PBEsol ΔSCF on r2SCAN+rVV10 geometries run on am-SiO₂ with a surface OH concentration of 4.1 per nm², N atom (in a molecule with no bond to the surface; bonded to 2 C and Si; accepting an H bond from O) of intact adsorbed SiMe3(NEt2), 0.69 nm⁻² coverage (remark: not checked against measurements; one small patch, and a learned potential made the glass; the surface is metastable, as it has a lower form; at best metastable, as a reacted form is lower) finished: core-level N 1s binding-energy shift (relative to N bonded to 2 C and Si in gaseous SiMe3(NEt2)) = 0.89 eV